r2SCAN ΔSCF on r2SCAN+rVV10 geometries gives a C atom (in CHO2; bonded to H and 2 O) of reacted HCOOH (split into CHO2 (on Y) and H (on O)) on bare (111) surface of cubic bixbyite Y2O3 (0.52 nm⁻² coverage) (remark: not checked against measurements; other products may be lower) an initial-state C 1s binding-energy shift referenced to C with one H and 2 O neighbors in gas-phase HCOOH of -0.06 eV.
LC-ωPBE-D3(BJ)/SMD//B3LYP-D4 gives the aqueous oxidation of the Zn-Se bond of Zn(OH)(H2O)2-SeH (a cluster model of ZnSe) by H2O2 (3 further explicit waters, etchant at 1 mol/L, multistep oxidation) (remark: this method missed its lab check; the change with temperature is unreliable; the metal has fewer neighbors than in many solids, so may react far more easily than its film; the metal may hold too few waters; ωB97M-V's barriers on metals are below measured ones) a decadic logarithm of the Eyring–Polanyi rate per bond in s⁻¹ at 80 °C with etchant at 1 mol dm⁻³ of -9.5.
binary-encounter-Bethe (BEB) theory on Hartree-Fock orbitals with an ωB97M-V threshold gives gaseous CI3 (name: triiodomethyl radical) (remark: this method missed its lab check) a maximum total EI cross section of 17.1 Å².
RPBE on r2SCAN geometries predicts that rhenium interstitial in amorphous Ti37Al27C36 (largest-void insertion with ionic relaxation, mean of the per-site values) (remark: the same calculation in r2SCAN missed its lab check; a learned potential made the glass; an estimate, as the glass settled further at some sites; single hops understate the barrier to diffusion) has an insertion energy at the transition state of the easiest hop, with respect to bulk Re of 1.39 eV.
HSE06 (partly with r2SCAN force constants) + T-matrix and Boltzmann transport predicts that the oxygen monovacancy (V_O) in monoclinic zirconium(IV) oxide (space group P2_1/c, No. 14) (neutral defect on a four-coordinate oxygen site, orientationally averaged) (remark: the same calculation in r2SCAN missed its lab check; the host's anharmonic force constants fit less well than usual; a lower structure may have been missed; this charge state may not be the stable one) has a threshold defect concentration (10% decrease in lattice thermal conductivity κ_lat, 300 K) of 2.7e+20 cm⁻³.
harmonic transition-state theory on r2SCAN+rVV10//rev-vdW-DF2 predicts that the dissociation of adsorbed SiBrCl2 to adsorbed SiBrCl and Cl on Sc/Si-terminated ScSi(010) (unit cell with c < a < b) (remark: the same calculation in rev-vdW-DF2 missed its lab check on barriers; the barrier may be too low, as DFT didn't follow the whole path) has a 200 °C forward rate constant, log10(k/s⁻¹) of 11.5, a 300 °C forward rate constant, log10(k/s⁻¹) of 11.6, a 400 °C forward rate constant, log10(k/s⁻¹) of 11.8 and a log10 of the backward rate constant in site⁻¹ s⁻¹ at 300 °C and unit coverages of 0.5.
optB88-vdW//rev-vdW-DF2 predicts that the reaction CCF3* → CCF2* + F* on Ir(100) (remark: not checked against measurements) has an energy change of the surface reaction, each species adsorbed on its own of 0.26 eV.
harmonic transition-state theory on rev-vdW-DF2 gives the surface reaction SiH4* + I* ⟶ SiH3* + HI* over Si-terminated Mo3Si(110) with 5.9 nm⁻² of preadsorbed I (supercell area of 1.35 nm²) (remark: this method missed its lab check on clean surfaces' barriers; an adsorbed state may be short-lived) a log10 of the backward rate constant in site⁻¹ s⁻¹ at 300 °C and unit coverages of 6.1.
HSE06 gives Hf replacing Al (Hf_Al) in aluminium nitride (AlN) (charge 0, spin 1/2, about Cs symmetry, nucleus: Al with 4 N at 1.87 to 1.90 Å, 5.27 Å from the atom with the most spin) (remark: the isotropic part lacks core polarization) an isotropic ²⁷Al HFCC of 17.3 MHz and a ²⁷Al anisotropic hyperfine constant b (A∥ = a + 2b) of 0.93 MHz.
HSE06 predicts that an O vacancy near an interface of the HfO2/SiO2/Si(001) stack (a-SiO2, 1.7 Å from interface 3, the 2nd SiO2/HfO2 interface, site with 2 Si neighbours) (remark: one site in one model; one charge is only metastable; this method missed its lab check) has a trap energy E_T − E_V for the +1/0 transition, referenced to the Si valence band of -0.95 eV, a trap depth below the Si conduction band, +1/0 transition of 2.08 eV, an ε(+1/0) − E_VBM, a-HfO2 of 2.27 eV, a thermodynamic transition level (+1/0), energy below the conduction band minimum of amorphous HfO2 of 3.29 eV, an ε(+1/0) − E_VBM, a-SiO2 of 2.88 eV and a thermodynamic transition level (+1/0), energy below the conduction band minimum of amorphous SiO2 of 4.59 eV.
rev-vdW-DF2 predicts that the band of the wag of CH2 bonded to C and Ru (mixed with the bend of OH bonded to Si; the lower in wavenumber of 2 such; one mode per cell) at the reacting site after the step O-H* + Ru(EtCp)(dmpd) → O-Ru(dmpd)* + EtCpH (dmpd = 2,4-dimethylpentadienyl) on α-cristobalite SiO2(101) with a single-silanol density of 4.9 nm⁻² (1.6 nm² surface cell) (remark: such values missed their lab check in r2SCAN+rVV10; the product may have lower forms) has a harmonic vibrational frequency of 983 cm⁻¹.
rev-vdW-DF2 gives the band of the Ga-O stretch of OH bonded to Ga and In (one mode per cell) at the reacting site after the step O-MoO2Cl* + H2O → O-MoO2(OH)* + HCl (earlier: MoO2Cl2 binds at O-H and loses Cl as HCl) on a-InGaZnO4 terminated by OH at an areal density of 6.9 nm⁻² (1.2 nm² surface cell) (remark: one small patch, and a learned potential made the glass; the product may have lower forms) a d_avg of the bonds involved in the stretching mode of 1.901 Å.
DD-r2SCAN + one-dimensional multiphonon theory with HSE06 coupling predicts that Au replacing Ga (Au_Ga) in monoclinic gallium sesquioxide (at the Ga site with 6 O neighbors (average distance 2.00 Å), spin moment 0 μB in the 0 charge state and 1 μB in the -1 charge state) (remark: such values missed their lab check badly, and real capture can be far faster) has a direct multiphonon electron capture cross-section at 300 K, charge state 0 of 8.3e-16 cm².
r²SCAN predicts that the 18 Ga atoms in amorphous oxide with a metal composition of In:Ga:Zn = 1:1:2 (quenched sample no. 8, free of defects) (remark: such values missed their lab check; a learned potential made the glass) has a mean absolute ⁷¹Ga NQCC (C_Q) over all Ga nuclei of 13.8 MHz and an average magnitude of C_Q(⁷¹Ga) for the 16 Ga atoms bonded to 4 O of 14.1 MHz.
binary-encounter-Bethe (BEB) theory on G0W0 levels//ωB97X-D3(BJ) gives gaseous GeH2Cl2 (name: dichlorogermane) (remark: not checked against measurements) a total ionization cross section at an incident electron energy of 100 eV of 10.3 Å², a total ionization cross section at an incident electron energy of 200 eV of 7.75 Å², a total ionization cross section at an incident electron energy of 500 eV of 4.36 Å² and a total ionization cross section at an incident electron energy of 1000 eV of 2.60 Å².
HSE06 ΔSCF on r2SCAN+rVV10 geometries predicts that a surface Ti atom (bonded to 6 O; 1.5 Å below the adsorbate-free surface's top heavy atom) beside intact adsorbed HfI4 on hydroxylated (001) face of anatase-phase TiO2 bearing 4.7 terminal OH groups per square nanometer (0.78 nm⁻² coverage) (remark: its lab check passed, but had no case like this; the real surface's full reconstruction is left out; its calibration, in a metal, may not carry over; less sure, as electrons probably drifted into a level that the hole pulls down; less sure for a transition metal in a compound) has a Ti 2p3/2 core ionization energy (relative to the vacuum level of the surface with no adsorbate, calibrated using one experimental peak) of 464.06 eV.
ωB97M-V/SMD//B3LYP-D4 predicts that the aqueous-phase hydrolysis of the In-Sb linkage by water in the In(OH)2(H2O)-SbH2 cluster representing InSb (neat H₂O, hydrolytic route, 3 added explicit H₂O) (remark: this method missed its lab check; the change with temperature is unreliable; B3LYP-D4 and ωB97M-V disagree, so the saddle may be misplaced; the metal has fewer neighbors than in many solids, so may react far more easily than its film; the metal may hold too few waters; ωB97M-V's barriers on metals are below measured ones) has a Gibbs free energy of activation ΔG‡ at 80 °C for the greatest climb from the reactants or any previously reached minimum of 123.6 kJ mol⁻¹, a base-10 logarithm of the per-bond Eyring rate (s⁻¹) in neat water at 80 °C of -5.4, a Gibbs free energy of activation ΔG‡ at 160 °C for the greatest climb from the reactants or any previously reached minimum of 137.4 kJ mol⁻¹ and a base-10 logarithm of the per-bond Eyring rate (s⁻¹) in neat water at 160 °C of -3.6.
PBEsol on HSE06 geometries predicts that a Si antisite on the C site neighboring Ti replacing Si (Si_C–Ti_Si) in 4H-carborundum (4H polytype, charge +1, spin 1/2, on the quasi-cubic site of C and the quasi-cubic site of Si, about C3v symmetry, nucleus: Ti with 4 C at 1.97 to 2.16 Å and 4 Si at 2.49 to 2.57 Å, part of the defect, 2.49 Å from the atom with the most spin) has a N↑ − N↓ in the atom's Voronoi cell of 0.163 electrons.
HSE06-D3(BJ) on r2SCAN+rVV10 geometries gives a bilayer of ZrSSe (S-Zr-Se from the bottom) on GaSe in AbbA AbC stacking (site order bottom to top, uppercase = anion, coherently strained layers) (remark: not checked against measurements; sensitive to the layer spacing, which this method didn't relax) a stacking energy relative to AbbA BcA of 109.91 meV per unit cell.
r2SCAN on r2SCAN+rVV10 geometries gives reacted XeF2 (split into Xe (with no bond to the surface) and 2 × F (on Hf)) on aminated (001) surface of monoclinic HfO2 with 3.8 bridging NH2 and 3.8 bridging OH groups per nm² (0.95 nm⁻² coverage) (remark: the surface is metastable, as it has a lower form; other products may be lower) an adsorbate-induced vacuum level shift relative to the adsorbate-free surface of 0.43 eV.
rev-vdW-DF2 predicts that an adlayer of cod on Al/Cu-terminated θ-CuAl2(101) (1.88 nm² cell, cod: 1,5-cyclooctadiene) has a φ (coverage 0.5 nm⁻²) of 4.38 eV, an average Bader charge per adsorbate at a coverage of 0.5 nm⁻² of -0.67 e, a φ (coverage 1.6 nm⁻²) of 4.28 eV, an average Bader charge per adsorbate at a coverage of 1.6 nm⁻² of -0.75 e, a φ (coverage 2.1 nm⁻²) of 4.30 eV and an average Bader charge per adsorbate at a coverage of 2.1 nm⁻² of -0.87 e.
ωB97M-V//ωB97X-D3(BJ) predicts that the gas-phase dissociation Hf(OMe)4(SMe2) → Hf(OMe)4 + Me2S (remark: not checked against measurements) has a BDE at 0 K of 0.42 eV.
r²SCAN predicts that an O atom (neighbours Ga at 1.86 Å (which has 3 O), In at 2.06 Å (5 O), In at 2.21 Å (5 O); 2.45 Å from the defect) at an O vacancy holding one H (charge -1; as H on metal; the missing O was bonded to 2 In and 2 Ga; nearest metals Ga at 1.8 Å, In at 2.3 Å, In at 2.6 Å, Ga at 3.4 Å and Ga at 3.5 Å) in amorphous oxide of In and Ga in the atomic ratio 3:1 (remark: such values missed their lab check; a learned potential made the glass; the structure isn't a minimum in HSE06; it may ionize in a larger cell; metals trap two of the electrons, and in HSE06 such forms are almost never as stable as charge +1; includes a lasting rearrangement of the glass) has a nuclear quadrupole coupling constant C_Q of ¹⁷O of 6.15 MHz and an EFG tensor asymmetry of 0.29.
r²SCAN gives Zn-site-doped InGaZnO4 (R3m, Sr/(Sr + Zn) = 6.25 at.%, N_Sr = 7.7×10²⁰ cm⁻³) (periodically doped crystal, Ga and Zn segregated by layer, neutral dopants in a C_s configuration, cell held at the pristine r2SCAN size and shape, no spin-orbit interaction) (remark: not checked against measurements) a free carriers per dopant in the host bands of 0.00.